DFT results

According to r2SCAN ΔSCF, an Al atom (bonded to 5 O at 1.77 to 1.98 Å; 3.7 Å into the amorphous Al2O3 from the electrode's outer plane) in a stack of Ru(0001)/a-Al2O3/Ru(0001) (remark: atoms' shifts narrowly missed their lab check; one small model of the interface; the stack has a lower, rebuilt form; the shift's zero is unsure by a few tenths of an eV; the frozen core made Al's shifts 12% off in test molecules) has a core-level Al 2p binding-energy shift (relative to the mean line 3 to 5.5 Å from the metal in the amorphous Al2O3) of -0.11 eV. At the LAK ΔSCF on r2SCAN geometries level, an Al atom (bonded to 6 O at 1.88 to 2.02 Å; 3.0 Å into the amorphous Al2O3 from the electrode's outer plane) in a stack of amorphous Al2O3 between Mo(110) electrodes with 6.2 more O per nm² (remark: atoms' shifts narrowly missed their lab check; one small model of the interface; the stack has a lower, rebuilt form; the shift's zero is unsure by a few tenths of an eV; the frozen core made Al's shifts 12% off in test molecules) shows a core-level Al 2p binding-energy shift (relative to the mean line 3 to 5.5 Å from the metal in the amorphous Al2O3) of -0.09 eV. According to r2SCAN ΔSCF on HSE06 geometries, an Al atom (bonded to 4 O at 1.81 to 2.23 Å; 1.6 Å from the defect's centre; 3.7 Å into the amorphous Al2O3 from the interface) at an O vacancy (charge 0; 5.2 Å into the amorphous Al2O3 from the interface) in a stack of a-Al2O3 on a-InGa3Zn2O8 (remark: atoms' shifts narrowly missed their lab check; one small model of the interface; the frozen core made Al's shifts 12% off in test molecules) has a core-level Al 2p binding-energy shift (relative to the same atom without the defect) of -1.14 eV. At the r2SCAN ΔSCF level, an Al atom (bonded to 6 O at 1.82 to 2.19 Å; 3.3 Å into the amorphous Al2O3 from the electrode's outer plane) in a stack of amorphous Al2O3 between W(110) electrodes (remark: atoms' shifts narrowly missed their lab check; one small model of the interface; the stack has a lower, rebuilt form; the shift's zero is unsure by a few tenths of an eV; the frozen core made Al's shifts 12% off in test molecules) shows a core-level Al 2p binding-energy shift (relative to the mean line 3 to 5.5 Å from the metal in the amorphous Al2O3) of -0.07 eV.